First-principles data

Formula	Symmetry	Case	Theory	Remark	Result
MgCd2ZnS4	P3m1, No. 156	uniaxial strain ∥ [1-100]: +2%, transverse dimensions constant	mBJ	-	hole mass (harmonic mean over directions) 0.751 m_e
Sr3HfZr2O9	P4/mmm, No. 123	under uniaxial strain of -1% in the [001] direction	DFT (r2SCAN)	doubtful	hole mass (harmonic mean over directions) 1.260 m_e
AuCu7O4	C2/m, No. 12	-	DFT-PBE	-	hole mass (harmonic mean over directions) 0.525 m_e
In2Al3PAs4	Cm, No. 8	-	DFT (LDA)	-	hole mass (harmonic mean over directions) 0.383 m_e
TiGeO4	Pmmm, No. 47	under uniaxial strain of +2% in the [100] direction	GLLB-SC	-	hole mass (harmonic mean over directions) 2.151 m_e
AgSbS2	R3m	-	DFT-PBE	-	hole mass (harmonic mean over directions) 0.645 m_e; shear modulus (Hill average) 15.40 GPa; Young's modulus (Hill average) 42.32 GPa; elastic constant C11 74.29 GPa; elastic constant C12 34.71 GPa
beta-silicon nitride	-	-0.75% (0001) biaxial strain	DFT-PBE	-	hole mass (harmonic mean over directions) 1.012 m_e; energy relative to the unstrained cell 2.106 meV/atom; mean in-plane stress, positive in tension -4.144 GPa
LuScAl2O6	P4/mmm, No. 123	-	DFT-PBEsol	-	hole mass (harmonic mean over directions) 0.674 m_e